When LiRuSn4 in No. 140 is calculated with DFT (r2SCAN), the average interband ε₂ between 800 and 2500 nm is 22.